First-principles data

We ran GGA-PBEsol on Ag incorporated on the Au sublattice (AgAu) (site 4 of 4) in CaAu4Al8Si (calcium gold aluminum silicide) (No. 99) (sublattice concentration 1/8) and found that its energy of substitution is 1.06 eV.

We ran HSE06 on Cd substituting for Ca in CaSc2Pt3 (P4/mmm) (1 in 4) and found that its energy of substitution is 0.70 eV.

We ran r²SCAN on Zr incorporated on the Hf sublattice (ZrHf) (site 2 of 2) in TiHf2NbO8 (titanium hafnium niobium oxide) (No. 25) (sublattice concentration 1/4) (remark: doubtful: it includes the strain energy of another functional's geometry) and found that its energy of substitution is 0.43 eV.

We ran GGA-PBEsol on Be incorporated on the Ni sublattice (BeNi) in BaNiO3 (barium nickel oxide) (No. 186) (sublattice concentration 1/6) and found that its energy of substitution is -0.66 eV.

When Hg substituting for In in SrMg2PtIn (I4mm) (1 in 5) is calculated with GGA-PBEsol, the energy of substitution is -0.33 eV.

When As incorporated on the Si sublattice (AsSi) in TiPdSi (titanium palladium silicide) (No. 62) (sublattice concentration 1/16) is calculated with HSE06 (remark: doubtful: it includes the strain energy of another functional's geometry), the energy of substitution is 0.00 eV.

We ran MACE-MPA-0 (machine-learned potential) on Ge incorporated on the As sublattice (GeAs) in gasparite-(La) (LaAsO4) (sublattice concentration 1/4) and found that its energy of substitution is 0.44 eV.

When Sb incorporated on the S sublattice (SbS) in Rb2Zn3S4 (rubidium zinc sulfide) (No. 72) (sublattice concentration 1/16) is calculated with HSE06, the energy of substitution is 3.03 eV.